Computed values

Within RPBE//r2SCAN+rVV10, the reaction MoCp2H2 → C10H11Mo* + H* (by C-H scission; MoCp2H2 = bis(cyclopentadienyl)dihydridomolybdenum) on bare molybdenum(110) (1.12 nm² cell) (remark: not checked against measurements) is found to have an energy of the adsorbed products relative to the separated reactants of -1.27 eV.
Within RPBE//r2SCAN+rVV10, the reaction Hf(NMe2)4 → C8H23HfN4* + H* (by C-H scission; Hf(NMe2)4 = tetrakis(dimethylamido)hafnium) on bare Ru(0001) (1.01 nm² cell) (remark: not checked against measurements) is found to have an energy of the adsorbed products relative to the separated reactants of 0.05 eV.